DFT results

compound; space group; system; theory; theoretical band gap [eV]; experiment
(100)-oriented Al1 Sb1 surface; I-4m2, tetragonal; 21.7 Å film; rev-vdW-DF2; 0.00; bulk Al1 Sb1 (sphalerite, F-43m): band gap 1.6 eV (298 K)
Mo1 Se1 Te1; R3m, rhombohedral; freestanding sheet, 1 layer; LDA; 1.35; -